DFT results

BaSnTi2O6 [P4/mmm] | DFT (PBEsol) (remark: doubtful) | hole mass (harmonic mean over directions) 0.826 m_e